Task: estimate the WC result for Zr6N6TeS2 in P-31m (remark: doubtful: the gap is so narrow that the bands may be inverted).
Answer: conduction-band effective mass 0.42 m_0